Relaxed structures from a DFT study of interstitial Si in Ge4Se3S (P-1)

They can include metastable forms and reference structures, such as a clean host or a free molecule. Learned potentials proposed many of the starting structures, and made any amorphous part.

A periodic cell (Ge32S8Se24Si), relaxed in r2SCAN+rVV10 with forces of up to 0.19 eV/Å left:
65
Lattice="-11.7588 0.0165 -0.0215 3.5389 -2.9523 -10.8487 -3.7098 -11.5476 0.0072" pbc="T T T"
Ge -4.512 -4.78 -9.669
Ge -6.974 -7.558 -9.577
Ge -11.797 -13.359 -9.536
Ge -5.878 -13.418 -9.476
Ge -1.054 -7.71 -9.482
Ge -3.526 -10.632 -9.36
Ge 1.268 -4.723 -9.414
Se -8.364 -13.838 -9.276
Se -2.557 -13.695 -9.291
Ge -9.368 -10.316 -9.299
Se -3.56 -8.088 -9.251
Se -9.502 -7.74 -9.315
Se -1.25 -5.169 -9.341
Se -7.014 -5.046 -9.297
Se -0.137 -10.838 -9.214
Se -6.061 -10.921 -9.09
S -3.916 -5.278 -7.245
S -3.023 -10.906 -7.012
Se -0.633 -7.988 -6.978
Se -6.498 -7.879 -7.044
S 1.256 -4.905 -7.037
Se -1.683 -2.307 -7.003
Se -7.698 -2.138 -7.046
S -9.169 -10.193 -6.947
Ge -7.635 -4.826 -6.85
Ge -2.903 -13.355 -6.778
Ge -8.793 -13.23 -6.834
Ge -3.995 -7.689 -6.773
Ge -9.884 -7.351 -6.763
Ge -1.231 -4.837 -6.786
Ge -0.614 -10.543 -6.714
Ge -6.819 -10.392 -6.609
Si -5.413 -4.031 -6.297
Ge -8.993 -1.177 -4.251
Ge -10.298 -9.721 -4.16
Ge -11.318 -4.013 -4.167
Ge -3.081 -1.27 -4.172
Ge -4.358 -9.803 -4.142
Ge -2.012 -6.986 -4.134
Ge -7.929 -6.902 -4.104
Se -10.185 -12.287 -3.93
Ge -5.105 -4.255 -3.917
S -8.923 -3.609 -3.899
Se -4.312 -12.347 -3.823
S -1.986 -9.404 -3.781
S -7.895 -9.298 -3.802
Se -11.249 -6.542 -3.805
Se -5.316 -6.658 -3.711
S -2.896 -3.695 -3.643
Se -5.979 -3.576 -1.748
Se -9.427 -0.711 -1.69
Se -3.58 -0.68 -1.685
Se -4.88 -9.459 -1.628
Se -10.773 -9.39 -1.625
Se -2.391 -6.571 -1.561
Se -8.347 -6.442 -1.6
Se -11.754 -3.629 -1.64
Ge -8.536 -3.91 -1.538
Ge -6.068 -1.007 -1.452
Ge -13.293 -9.729 -1.414
Ge -7.422 -9.705 -1.419
Ge -10.842 -6.859 -1.276
Ge -0.158 -1.114 -1.308
Ge -4.879 -6.971 -1.166
Ge -2.474 -4.054 -1.199

A periodic cell (Ge32S8Se24Si, charge +2), relaxed in r2SCAN+rVV10 with forces of up to 0.11 eV/Å left:
65
Lattice="-11.7588 0.0165 -0.0215 3.5389 -2.9523 -10.8487 -3.7098 -11.5476 0.0072" pbc="T T T"
Ge -11.925 -13.328 -9.702
Ge -5.851 -13.451 -9.462
Ge -9.343 -10.474 -9.489
Ge -1.107 -7.656 -9.483
Ge -6.962 -7.621 -9.465
Ge -4.58 -4.781 -9.511
Ge 1.216 -4.746 -9.456
Ge -3.432 -10.572 -9.404
Se -8.423 -13.785 -9.289
Se -2.639 -13.742 -9.253
Se -1.292 -5.122 -9.283
Se -5.937 -10.93 -9.18
Se -0.115 -10.832 -9.219
Se -3.597 -8.035 -9.204
Se -9.458 -7.949 -9.159
Se -7.08 -5.084 -9.18
S -8.875 -10.886 -7.073
S -3.943 -5.203 -7.117
S -10.402 -5.012 -7.063
Se -7.822 -2.07 -7.15
Ge -9.068 -13.235 -6.988
S -3.023 -10.88 -7.016
Se -6.524 -7.992 -6.966
Se -0.728 -7.958 -6.967
Se -1.75 -2.265 -6.97
Ge -7.783 -4.61 -6.777
Ge -2.957 -13.31 -6.717
Ge -6.465 -10.537 -6.701
Ge -0.652 -10.506 -6.676
Ge -4.011 -7.665 -6.701
Ge -1.369 -4.797 -6.746
Ge -10.046 -7.367 -6.617
Ge -5.486 -3.931 -5.917
Ge -12.732 -12.649 -4.139
Ge -4.347 -9.788 -4.112
Ge -10.25 -9.685 -4.121
Ge -1.998 -6.966 -4.101
Ge -7.93 -6.852 -4.069
Ge -11.305 -3.961 -4.12
Ge -3.114 -1.204 -4.073
Se -10.203 -12.254 -3.887
S -8.914 -3.543 -3.856
Se -4.326 -12.321 -3.784
S -1.965 -9.389 -3.785
S -7.861 -9.26 -3.773
Se -11.225 -6.512 -3.829
Se -5.285 -6.517 -3.65
Si -4.93 -4.234 -3.608
S -2.875 -3.643 -3.478
Se -5.949 -3.536 -1.67
Se -10.76 -9.35 -1.628
Se -4.866 -9.411 -1.597
Se -8.333 -6.406 -1.583
Se -11.685 -3.621 -1.576
Se -9.425 -0.679 -1.641
Se -3.583 -0.622 -1.624
Se -2.337 -6.572 -1.519
Ge -8.533 -3.884 -1.494
Ge -13.288 -9.687 -1.431
Ge -7.413 -9.637 -1.398
Ge -6.07 -0.958 -1.409
Ge -10.832 -6.824 -1.3
Ge -0.144 -1.103 -1.274
Ge -4.821 -6.943 -1.053
Ge -2.355 -4.084 -0.989

A periodic cell (Ge32S8Se24Si, charge +1, atomic moments summing to 0.6 μB), relaxed in r2SCAN+rVV10:
65
Lattice="-11.7588 0.0165 -0.0215 3.5389 -2.9523 -10.8487 -3.7098 -11.5476 0.0072" pbc="T T T"
Ge -3.601 -10.344 -10.138
Ge -5.78 -13.402 -9.585
Ge -9.313 -10.546 -9.499
Ge -6.951 -7.663 -9.49
Ge -1.054 -7.554 -9.539
Ge -4.513 -4.916 -9.51
Ge 1.351 -4.664 -9.472
Ge -11.777 -13.3 -9.414
Se -8.311 -13.891 -9.282
Se -5.93 -10.873 -9.293
Se -3.555 -7.965 -9.27
Se -2.5 -13.68 -9.171
Se -9.439 -8.033 -9.204
Se -7.027 -5.129 -9.225
Se -1.172 -5.024 -9.247
Se -0.048 -10.813 -9.059
S -8.626 -11.039 -7.163
S -4.072 -5.164 -7.118
S -9.911 -4.98 -7.117
Se -1.793 -2.178 -7.053
Se -6.505 -8.03 -6.996
Se -0.672 -7.678 -6.99
Se -7.582 -2.145 -6.971
S -3.106 -10.974 -6.862
Ge -6.274 -10.594 -6.77
Ge -4.004 -7.583 -6.756
Ge -8.738 -13.358 -6.731
Ge -11.32 -9.908 -6.664
Ge -9.904 -7.392 -6.718
Ge -7.55 -4.694 -6.733
Ge -1.713 -4.728 -6.74
Ge 0.7 -1.816 -6.657
Si -1.543 -10.673 -5.455
Ge -2.023 -6.879 -4.26
Ge -7.911 -6.945 -4.172
Ge -4.555 -9.781 -4.112
Ge -11.282 -4.013 -4.123
Ge -5.448 -3.974 -4.133
Ge -9.005 -1.195 -4.125
Ge -3.119 -1.22 -4.124
Ge -10.295 -9.717 -3.98
Se -10.234 -12.253 -3.871
Se -5.4 -6.528 -3.863
Se -4.339 -12.307 -3.762
S -7.912 -9.354 -3.791
S -2.133 -9.342 -3.837
Se -11.267 -6.552 -3.788
S -8.906 -3.782 -3.776
S -3.07 -3.608 -3.765
Se -2.465 -6.543 -1.703
Se -9.466 -0.735 -1.667
Se -4.877 -9.385 -1.619
Se -8.366 -6.484 -1.578
Se -11.837 -3.62 -1.628
Se -5.964 -3.589 -1.647
Se -3.608 -0.698 -1.643
Se -10.703 -9.372 -1.475
Ge -7.403 -9.722 -1.415
Ge -4.941 -6.861 -1.375
Ge -2.582 -4.005 -1.381
Ge -8.487 -3.91 -1.406
Ge -6.102 -1.076 -1.347
Ge -0.2 -1.114 -1.258
Ge -10.903 -6.845 -1.242
Ge -13.041 -9.94 -0.646

A periodic cell (Ge32S8Se24Si), relaxed in r2SCAN+rVV10 with forces of up to 0.13 eV/Å left:
65
Lattice="-11.7588 0.0165 -0.0215 3.5389 -2.9523 -10.8487 -3.7098 -11.5476 0.0072" pbc="T T T"
Ge -11.638 -13.463 -9.555
Ge -6.918 -7.687 -9.561
Ge -5.806 -13.458 -9.488
Ge -9.258 -10.579 -9.47
Ge -1.04 -7.753 -9.483
Ge -3.373 -10.626 -9.378
Ge 1.425 -4.928 -9.447
Ge -4.436 -4.82 -9.417
Se -0.014 -10.95 -9.279
Se -1.103 -5.218 -9.261
Se -6.972 -5.146 -9.307
Se -2.388 -13.907 -9.185
Se -8.284 -13.838 -9.151
Se -5.891 -10.945 -9.162
Se -9.416 -8.051 -9.228
Se -3.535 -8.116 -9.149
S -8.841 -10.913 -7.059
S -9.894 -5.194 -7.105
Se -7.561 -2.223 -7.063
S -2.859 -11.08 -6.985
Se -0.605 -8.065 -6.978
Se -6.502 -7.994 -7.04
S -3.997 -5.17 -7.048
Se -1.593 -2.292 -6.977
Ge -12.197 -10.604 -6.767
Ge -1.594 -4.87 -6.752
Ge -7.489 -4.799 -6.806
Ge 0.866 -1.891 -6.802
Ge -6.461 -10.524 -6.683
Ge -9.84 -7.597 -6.704
Ge -8.787 -13.311 -6.642
Ge -3.991 -7.576 -6.648
Si -10.102 -2.647 -4.459
Ge -12.742 -11.993 -4.125
Ge -10.182 -9.8 -4.129
Ge -4.388 -9.667 -4.078
Ge -7.929 -6.974 -4.114
Ge -2.03 -6.822 -4.067
Ge -0.325 -4.132 -4.102
S -8.484 -4.045 -4.133
Ge -5.57 -3.894 -4.097
Ge -6.931 -12.634 -4.049
Se -5.405 -6.478 -3.851
Se -10.211 -12.347 -3.824
Se -4.357 -12.241 -3.823
S -7.811 -9.431 -3.777
Se -11.24 -6.515 -3.839
S -2.044 -9.213 -3.694
S -3.181 -3.456 -3.716
Ge -8.543 -3.986 -1.714
Se -10.751 -9.382 -1.638
Se -4.911 -9.342 -1.608
Se -8.295 -6.528 -1.603
Se -2.503 -6.352 -1.595
Se -6.015 -3.642 -1.595
Se -11.954 -3.546 -1.644
Se -3.571 -0.674 -1.561
Se -9.461 -0.589 -1.649
Ge -7.433 -9.673 -1.409
Ge -13.286 -9.599 -1.351
Ge -10.803 -6.86 -1.347
Ge -4.992 -6.79 -1.348
Ge -2.739 -3.829 -1.348
Ge -6.071 -1.102 -1.298
Ge -0.213 -1.025 -1.345

A periodic cell (Ge32S8Se24Si, charge +2), relaxed in r2SCAN+rVV10:
65
Lattice="-11.7588 0.0165 -0.0215 3.5389 -2.9523 -10.8487 -3.7098 -11.5476 0.0072" pbc="T T T"
Ge -10.638 -14.309 -10.419
Ge -5.982 -13.319 -9.633
Ge -6.997 -7.719 -9.6
Ge -3.501 -10.511 -9.457
Ge -1.088 -7.611 -9.541
Ge 1.422 -4.823 -9.396
Ge -9.313 -10.644 -9.344
Ge -4.419 -4.844 -9.31
Se -6.051 -10.815 -9.24
Se -9.479 -8.1 -9.235
Se -3.593 -7.981 -9.236
Se -1.109 -5.073 -9.234
Se -2.507 -13.785 -9.121
Se -6.982 -5.092 -9.122
Se -8.448 -13.836 -9.012
Se -0.151 -10.891 -9.044
Si -12.075 -13.15 -8.885
Se -6.543 -7.936 -7.078
S -9.945 -5.176 -7.051
Se -1.876 -2.144 -7.078
S -8.884 -10.85 -6.967
S -3.127 -10.818 -7.034
Se -0.703 -7.894 -7.008
S -4.011 -5.158 -6.989
Se -7.648 -2.26 -6.809
Ge -6.48 -10.469 -6.707
Ge -9.924 -7.587 -6.712
Ge -4.007 -7.579 -6.72
Ge -1.64 -4.688 -6.72
Ge -7.603 -4.831 -6.58
Ge -3.126 -13.201 -6.538
Ge -0.79 -10.385 -6.497
Ge -8.813 -13.197 -6.369
Ge -8.917 -1.218 -4.471
Ge -10.214 -9.711 -4.17
Ge -11.299 -3.984 -4.198
Ge -4.484 -9.66 -4.137
Ge -7.921 -6.916 -4.128
Ge -2.063 -6.871 -4.143
Ge -5.439 -3.964 -4.094
Ge -3.179 -1.19 -4.107
Se -4.391 -12.245 -3.963
Se -10.144 -12.258 -3.898
S -2.057 -9.309 -3.906
Se -11.286 -6.509 -3.878
S -8.907 -3.631 -3.897
S -7.844 -9.334 -3.806
Se -5.403 -6.496 -3.831
S -3.058 -3.588 -3.779
Se -9.316 -0.765 -2.056
Se -10.784 -9.356 -1.662
Se -11.815 -3.604 -1.685
Ge -13.253 -9.801 -1.65
Se -4.89 -9.371 -1.619
Se -2.469 -6.488 -1.631
Se -8.38 -6.438 -1.645
Se -5.966 -3.583 -1.624
Ge -0.037 -1.111 -1.551
Se -3.521 -0.682 -1.635
Ge -8.508 -3.887 -1.492
Ge -7.403 -9.688 -1.435
Ge -10.883 -6.804 -1.373
Ge -2.586 -3.945 -1.399
Ge -4.978 -6.84 -1.331
Ge -6.027 -1.071 -1.346

A periodic cell (Ge32S8Se24Si), relaxed in r2SCAN+rVV10 with forces of up to 0.18 eV/Å left:
65
Lattice="-11.7588 0.0165 -0.0215 3.5389 -2.9523 -10.8487 -3.7098 -11.5476 0.0072" pbc="T T T"
Ge -11.827 -13.342 -9.554
Ge -4.449 -4.821 -9.553
Ge -6.931 -7.56 -9.526
Ge -5.892 -13.411 -9.429
Ge -1.039 -7.691 -9.442
Ge 1.28 -4.707 -9.379
Se -2.586 -13.684 -9.287
Ge -3.531 -10.622 -9.318
Ge -9.353 -10.316 -9.255
Se -9.466 -7.741 -9.279
Se -1.234 -5.15 -9.309
Se -6.968 -5.055 -9.266
Se -8.364 -13.874 -9.24
Se -0.13 -10.821 -9.186
Se -3.544 -8.075 -9.21
Se -6.066 -10.907 -9.037
S -3.914 -5.256 -7.184
Se -7.758 -2.128 -7.076
S -3.025 -10.901 -6.977
Se -6.471 -7.852 -6.991
S 1.262 -4.88 -7.005
Se -1.696 -2.301 -6.964
S -9.169 -10.14 -6.891
Se -0.616 -7.982 -6.942
Ge -7.694 -4.829 -6.851
Ge -2.904 -13.36 -6.763
Ge -8.883 -13.174 -6.841
Ge -0.62 -10.544 -6.683
Ge -3.958 -7.643 -6.734
Ge -9.857 -7.371 -6.728
Ge -1.253 -4.828 -6.749
Ge -6.811 -10.354 -6.557
Ge -5.487 -3.977 -6.06
Ge -11.31 -4.017 -4.151
Ge -3.121 -1.258 -4.166
Ge -9.02 -1.161 -4.22
Ge -4.365 -9.798 -4.123
Ge -10.314 -9.705 -4.126
Ge -1.996 -6.989 -4.101
Ge -7.944 -6.864 -4.059
Se -10.209 -12.276 -3.914
S -8.928 -3.6 -3.88
Se -4.347 -12.343 -3.806
S -1.991 -9.406 -3.754
S -7.901 -9.261 -3.774
Se -11.225 -6.546 -3.769
Si -5.011 -4.298 -3.736
Se -5.289 -6.59 -3.632
S -2.939 -3.71 -3.565
Se -5.963 -3.58 -1.74
Se -9.444 -0.705 -1.684
Se -3.599 -0.657 -1.683
Se -10.779 -9.394 -1.588
Se -4.888 -9.449 -1.609
Se -8.339 -6.428 -1.559
Se -11.738 -3.633 -1.618
Se -2.358 -6.586 -1.51
Ge -8.537 -3.897 -1.514
Ge -13.303 -9.732 -1.383
Ge -7.433 -9.685 -1.392
Ge -6.079 -0.999 -1.437
Ge -0.167 -1.117 -1.289
Ge -10.836 -6.86 -1.238
Ge -4.848 -6.974 -1.079
Ge -2.435 -4.08 -1.095

A periodic cell (Ge72S18Se54Si, charge +3, atomic moments summing to 0.7 μB), relaxed in r2SCAN+rVV10:
145
Lattice="7.2487 8.5952 -10.8559 7.1351 8.7137 10.8612 10.3895 -8.62 10.8881" pbc="T T T"
S 5.516 6.356 -7.018
Ge 7.839 6.738 -6.582
Ge 10.307 9.895 -6.376
Ge 7.542 4.675 -4.105
Ge 10.036 7.602 -4.109
Ge 12.342 10.405 -4.095
Se 10.069 5.059 -3.855
S 12.415 7.995 -3.788
Ge 2.229 1.711 -1.665
Se 4.672 2.175 -1.661
Se 9.496 7.969 -1.653
Se 10.578 2.192 -1.642
Se 7.086 5.095 -1.631
Se 12.995 5.091 -1.622
Se 11.912 10.899 -1.641
Ge 11.747 13.45 -1.473
Ge 8.062 1.851 -1.444
Ge 13.944 1.855 -1.426
Ge 4.571 4.747 -1.383
Ge 10.484 4.728 -1.356
Ge 6.961 7.643 -1.408
Ge 12.863 7.63 -1.418
Ge 9.411 10.504 -1.337
Ge 1.376 0.217 0.458
Ge 6.046 1.14 1.266
Ge 11.887 1.097 1.317
Ge 10.838 6.857 1.279
Ge 16.696 6.88 1.325
Ge 15.617 12.562 1.274
Ge 8.479 3.952 1.403
Ge 14.326 3.96 1.44
Ge 13.268 9.691 1.394
Se 9.391 0.707 1.608
Se 5.92 3.642 1.636
Se 11.798 3.623 1.617
Se 8.345 6.491 1.579
Se 14.2 6.499 1.604
Se 10.743 9.381 1.602
Se 16.617 9.413 1.632
Se 13.132 12.25 1.597
Se 15.33 0.701 1.749
Se 15.635 15.209 1.746
Se 17.696 3.59 1.789
Se 3.511 0.618 1.86
Si 17.516 1.315 2.024
S 10.032 -2.205 3.778
Se 6.402 0.736 3.765
Se 12.255 0.737 3.839
S 8.889 3.586 3.771
Se 5.395 6.529 3.831
Se 11.288 6.481 3.796
Se 17.119 6.573 3.846
S 7.836 9.357 3.759
S 13.698 9.366 3.768
Se 10.18 12.272 3.836
Se 16.052 12.332 3.785
S 4.213 -2.274 3.883
S 3.058 3.642 3.896
S 14.699 3.651 3.853
Ge 6.597 -1.816 4.126
Ge 12.397 -1.818 4.136
Ge 8.928 1.165 4.102
Ge 11.287 3.928 4.114
Ge 7.915 6.939 4.065
Ge 13.801 6.929 4.105
Ge 10.21 9.721 4.085
Ge 16.062 9.771 4.126
Ge 12.705 12.619 4.114
Se 18.131 0.742 4.155
Ge 5.478 3.992 4.153
Ge 14.694 1.241 4.334
Ge 17.044 4.084 4.343
Ge 10.085 7.425 6.321
Ge 8.686 -1.007 6.721
Ge 14.536 -1.002 6.75
Ge 10.972 1.763 6.721
Ge 7.599 4.765 6.669
Ge 13.448 4.788 6.696
Ge 19.325 4.823 6.748
Ge 15.81 7.612 6.725
Ge 12.39 10.543 6.676
Ge 18.26 10.548 6.737
Ge 6.185 -3.954 6.753
Ge 12.037 -3.89 6.77
Ge 16.817 1.828 6.822
Ge 21.614 7.605 6.753
S 10.007 5.036 6.935
Se 12.538 7.987 6.906
Se 8.711 -3.554 7.014
Se 14.576 -3.552 7.012
Se 7.6 2.224 6.988
Se 13.492 2.224 6.995
Se 19.355 2.259 7.046
S 15.839 5.17 7.034
Se 18.335 8.005 7.034
S 14.745 10.965 7.048
S 11.066 -0.661 7.077
S 16.912 -0.608 7.112
S 21.713 5.176 7.058
S 20.64 10.93 7.076
Se 9.575 7.932 8.801
Se 9.219 -6.423 9.229
Se 14.009 -0.662 9.226
Se 8.137 -0.645 9.211
Se 10.545 2.247 9.212
Se 12.935 5.115 9.187
Se 18.811 5.126 9.231
Se 7.061 5.157 9.186
Se 15.351 8.03 9.216
Se 11.633 -3.568 9.271
Se 16.415 2.268 9.29
Ge 10.406 4.794 9.325
Ge 7.101 7.656 9.283
Se 21.264 8.03 9.253
Ge 16.275 4.818 9.42
Ge 12.839 7.651 9.428
Ge 9.114 -3.892 9.505
Ge 11.488 -1.008 9.454
Ge 8.049 1.881 9.49
Ge 13.906 1.875 9.516
Ge 18.745 7.662 9.534
Ge 15.369 -1.775 12.215
Ge 14.289 4.006 12.199
Ge 20.173 3.999 12.222
Ge 11.906 1.095 12.271
Ge 17.788 1.101 12.278
Ge 16.726 6.879 12.276
Ge 13.065 -4.738 12.407
Ge 10.976 6.779 12.434
Ge 22.668 6.81 12.366
Se 12.861 -2.211 12.503
Se 15.257 0.767 12.497
Se 11.776 3.636 12.466
Se 17.662 3.647 12.482
Se 14.195 6.547 12.491
Se 20.14 6.548 12.516
S 12.35 0.731 14.634
Se 14.683 3.68 14.695
Ge 12.413 -1.681 14.986
Ge 14.731 1.124 14.976
Ge 11.362 4.004 14.968
Ge 17.215 4.081 14.964
Ge 16.81 2.004 17.592
Se 16.9 -0.562 17.797
S 19.217 2.373 17.862

A periodic cell (Ge72S18Se54Si, charge -1, atomic moments summing to 0.6 μB), relaxed in r2SCAN+rVV10:
145
Lattice="7.2487 8.5952 -10.8559 7.1351 8.7137 10.8612 10.3895 -8.62 10.8881" pbc="T T T"
S 5.531 6.386 -7.013
Se 7.91 9.302 -6.992
Ge 7.918 6.763 -6.707
Ge 7.554 4.633 -4.111
Ge 13.425 4.618 -4.116
Ge 10.008 7.615 -4.116
Ge 12.321 10.431 -4.086
Se 10.069 5.046 -3.838
S 12.392 7.998 -3.78
Se 4.709 2.187 -1.667
Se 10.591 2.167 -1.636
Se 7.109 5.088 -1.624
Se 12.987 5.083 -1.631
Se 9.5 7.927 -1.592
Se 11.921 10.844 -1.57
Ge 8.072 1.844 -1.418
Ge 2.192 1.875 -1.414
Ge 13.949 1.858 -1.372
Ge 10.48 4.713 -1.351
Ge 6.974 7.623 -1.399
Ge 12.836 7.622 -1.421
Ge 4.598 4.709 -1.337
Ge 11.793 13.387 -1.31
Ge 9.415 10.454 -1.226
Ge 6.163 0.98 1.368
Ge 17.85 1.028 1.415
Ge 11.944 1.061 1.364
Ge 8.663 3.894 1.411
Ge 14.34 3.908 1.44
Ge 10.881 6.84 1.391
Ge 16.749 6.809 1.406
Ge 15.661 12.584 1.382
Ge 13.303 9.686 1.472
Se 3.646 0.569 1.569
Se 9.445 0.667 1.648
Se 6.146 3.543 1.576
Se 11.806 3.602 1.601
Se 14.233 6.46 1.618
Se 16.641 9.349 1.638
Se 15.344 0.691 1.7
Se 17.762 3.569 1.668
Se 8.387 6.435 1.651
Se 10.769 9.375 1.695
Se 13.153 12.227 1.672
Se 15.588 15.114 1.668
Si 3.386 3.248 3.387
S 4.159 -2.273 3.79
S 9.009 3.536 3.785
S 14.624 3.6 3.77
S 7.855 9.32 3.838
S 13.753 9.309 3.826
S 10.029 -2.222 3.858
Se 6.479 0.729 3.878
Se 12.324 0.725 3.877
Se 5.408 6.476 3.851
Se 11.304 6.474 3.88
Se 17.125 6.498 3.905
Se 16.105 12.218 3.865
Se 10.193 12.263 3.908
Ge 5.631 3.961 3.995
Ge 3.218 0.901 4.055
Ge 9.024 1.129 4.14
Ge 11.403 3.911 4.109
Ge 17.223 3.92 4.15
Ge 7.921 6.903 4.137
Ge 13.83 6.872 4.113
Ge 16.15 9.675 4.127
Ge 6.504 -1.844 4.169
Ge 12.402 -1.818 4.231
Ge 14.826 1.239 4.165
Ge 10.239 9.713 4.176
Ge 12.719 12.668 4.162
S 19.707 4.367 4.587
Ge 12.069 -3.966 6.73
Ge 8.656 -0.985 6.733
Ge 10.997 1.826 6.741
Ge 7.567 4.788 6.742
Ge 12.389 10.542 6.724
Ge 14.544 -0.989 6.771
Ge 16.864 1.827 6.841
Ge 13.518 4.77 6.76
Ge 15.83 7.536 6.777
Ge 9.911 7.592 6.756
Ge 18.273 10.487 6.753
Ge 21.639 7.555 6.854
Se 8.697 -3.546 7.029
Se 7.614 2.239 7.027
Se 12.437 7.995 7.031
Se 14.58 -3.546 7.057
S 11.044 -0.599 7.071
S 16.922 -0.61 7.126
Se 13.527 2.218 7.054
Ge 19.293 4.775 7.102
S 9.965 5.167 7.069
Se 18.346 7.931 7.091
S 14.761 10.918 7.081
S 20.645 10.901 7.11
Se 19.377 2.217 7.196
S 15.898 5.128 7.163
S 21.7 5.135 7.245
Se 11.594 -3.498 9.213
Se 8.12 -0.646 9.214
Se 10.547 2.257 9.229
Se 7.065 5.13 9.248
Se 12.938 5.119 9.227
Se 9.469 8.037 9.247
Se 9.226 -6.414 9.257
Se 13.991 -0.67 9.254
Se 16.407 2.241 9.335
Se 15.358 8.017 9.26
Se 21.225 8.03 9.342
Ge 11.452 -0.964 9.441
Ge 10.403 4.801 9.434
Ge 9.098 -3.875 9.529
Ge 8.042 1.892 9.521
Ge 12.849 7.649 9.527
Ge 6.966 7.663 9.538
Ge 13.901 1.865 9.568
Ge 16.256 4.782 9.571
Se 18.787 5.128 9.637
Ge 18.713 7.676 9.632
Ge 12.973 -4.641 12.02
Ge 15.362 -1.769 12.246
Ge 14.294 4.011 12.223
Ge 11.935 1.112 12.328
Ge 20.148 4.006 12.281
Ge 10.889 6.76 12.281
Ge 16.738 6.841 12.348
Ge 17.779 1.07 12.371
Se 11.777 3.655 12.4
Ge 22.612 6.861 12.387
Se 12.864 -2.157 12.491
Se 14.207 6.549 12.538
Se 15.245 0.756 12.58
Se 17.65 3.604 12.6
Se 20.087 6.543 12.628
S 12.246 0.971 14.679
Se 14.683 3.697 14.739
Ge 11.407 3.974 14.91
Ge 12.446 -1.739 15.012
Ge 14.595 1.157 15.054
Ge 17.206 4.067 15.073
Ge 16.876 1.935 17.634
Se 16.928 -0.617 17.931
S 19.258 2.329 17.965

A periodic cell (Ge72S18Se54Si, charge +2), relaxed in r2SCAN+rVV10:
145
Lattice="7.2487 8.5952 -10.8559 7.1351 8.7137 10.8612 10.3895 -8.62 10.8881" pbc="T T T"
S 5.475 6.419 -7.036
Ge 7.854 6.793 -6.697
Ge 10.348 9.586 -6.704
Ge 7.537 4.645 -4.13
Ge 10.051 7.566 -4.106
Se 10.071 5.027 -3.853
S 12.432 7.947 -3.784
Se 9.096 10.78 -3.686
S 11.495 13.665 -3.553
Se 10.576 2.138 -1.676
Se 13.001 5.034 -1.65
Se 4.682 2.198 -1.634
Se 7.087 5.109 -1.638
Se 9.499 7.877 -1.607
Ge 2.154 1.881 -1.452
Se 12.039 10.74 -1.529
Ge 8.047 1.861 -1.444
Ge 13.914 1.868 -1.43
Ge 4.581 4.733 -1.38
Ge 6.947 7.644 -1.433
Ge 12.849 7.577 -1.41
Ge 10.497 4.671 -1.345
Ge 9.539 10.356 -1.11
Ge 11.981 13.267 -1.099
Ge 16.57 6.913 1.206
Ge 11.852 1.066 1.323
Ge 6.037 1.055 1.361
Ge 17.783 1.069 1.41
Ge 8.472 3.925 1.415
Ge 14.212 3.927 1.379
Ge 10.801 6.826 1.351
Ge 13.284 9.693 1.438
Ge 15.639 12.65 1.356
Se 9.36 0.679 1.629
Se 5.944 3.591 1.628
Se 11.69 3.601 1.554
Se 8.283 6.469 1.636
Se 14.087 6.496 1.577
Se 10.748 9.365 1.643
Se 16.586 9.439 1.606
Se 3.516 0.719 1.656
Se 15.28 0.699 1.659
Se 17.675 3.627 1.663
Se 13.131 12.248 1.652
Se 15.524 15.183 1.667
S 3.207 3.506 3.748
S 14.458 3.589 3.741
S 4.106 -2.179 3.81
S 9.991 -2.22 3.809
Se 12.271 0.706 3.831
S 8.871 3.569 3.795
Se 16.938 6.614 3.754
S 7.824 9.351 3.81
S 13.692 9.35 3.81
Se 6.434 0.722 3.866
Se 18.209 0.75 3.921
Se 5.35 6.477 3.876
Se 11.205 6.485 3.852
Ge 19.422 7.043 3.88
Se 16.021 12.302 3.863
Ge 6.497 -1.83 4.138
Ge 12.375 -1.839 4.128
Ge 8.958 1.149 4.126
Ge 14.749 1.214 4.124
Ge 11.288 3.925 4.08
Ge 5.649 3.955 4.126
Ge 16.964 4.047 4.07
Ge 7.891 6.932 4.134
Ge 13.729 6.917 4.096
Ge 10.208 9.722 4.145
Ge 16.071 9.745 4.126
Ge 18.539 12.703 4.145
Ge 12.68 12.714 4.158
Ge 19.269 4.782 4.942
Ge 6.183 -3.986 6.706
Ge 12.045 -3.967 6.735
Ge 8.648 -1.005 6.719
Ge 14.51 -0.978 6.743
Ge 10.987 1.803 6.718
Ge 13.439 4.779 6.706
Ge 9.898 7.581 6.741
Ge 15.747 7.608 6.738
Ge 18.249 10.523 6.694
Ge 12.343 10.56 6.737
Ge 5.148 1.782 6.787
Ge 16.827 1.84 6.785
Ge 7.622 4.763 6.774
Ge 21.664 7.548 6.803
Se 8.706 -3.56 6.992
Se 14.573 -3.539 7.018
S 11.035 -0.624 7.038
Se 7.672 2.211 7.027
Se 13.525 2.226 7.001
S 15.84 5.168 7.006
Se 12.412 8.006 7.009
Se 18.29 7.957 6.964
S 20.634 10.891 7.045
S 16.909 -0.571 7.083
S 9.995 5.155 7.072
S 14.73 10.938 7.051
Si 19.823 4.45 7.258
Se 9.192 -6.42 9.249
Se 11.607 -3.513 9.228
Se 8.122 -0.657 9.226
Se 13.985 -0.646 9.235
Se 10.587 2.247 9.225
Se 12.98 5.119 9.216
Se 18.828 5.121 9.226
Se 15.332 8.034 9.229
Se 9.451 8.054 9.235
Se 16.409 2.269 9.262
Se 7.173 5.117 9.295
Se 21.207 8.027 9.258
Ge 11.45 -0.963 9.405
Ge 10.448 4.787 9.448
Ge 16.216 4.795 9.361
Ge 9.092 -3.882 9.497
Ge 8.071 1.878 9.533
Ge 13.886 1.885 9.514
Ge 6.957 7.664 9.536
Ge 12.83 7.653 9.509
Ge 18.705 7.711 9.456
Ge 12.922 -4.659 12.204
Ge 11.861 1.171 12.216
Ge 14.26 4.006 12.22
Ge 15.373 -1.783 12.256
Ge 17.803 1.076 12.324
Ge 20.162 3.99 12.278
Ge 16.692 6.848 12.302
Ge 10.796 6.884 12.289
Ge 22.586 6.871 12.343
Se 12.793 -2.112 12.417
Se 15.275 0.739 12.517
Se 17.647 3.62 12.499
Se 11.741 3.692 12.487
Se 14.169 6.527 12.506
Se 20.061 6.522 12.503
S 12.328 0.822 14.625
Se 14.68 3.64 14.72
Se 20.548 3.656 14.767
Ge 14.751 1.108 14.997
Ge 17.21 4.074 14.993
Ge 16.85 1.941 17.625
Se 16.911 -0.632 17.914
S 19.238 2.316 17.934
